Compound  Symmetry  Theory  Remark  Electron band mass [m_e]
HgZn2Se3  C2  r²SCAN  -  0.16
SrV$_2$O$_6$ (strontium metavanadate)  C2/m, no. 12  r²SCAN  doubtful  5.83
MgAl$_2$SnAs$_4$  I$\bar{4}$2m, no. 121  optB86b-vdW  -  0.09
ScInAl2N4  R-3m  SCAN  -  0.52